Within GGA-PBEsol, the (100) surface plane of RuNi$_2$Al$_3$ in #65 (8.1 Å slab) is found to have a work function of 4.91 eV.
The (010) surface plane of CoNi$_3$Si$_2$ in #11 (5.5 Å slab) was studied in GGA-PBEsol, where its work function equals 5.01 eV.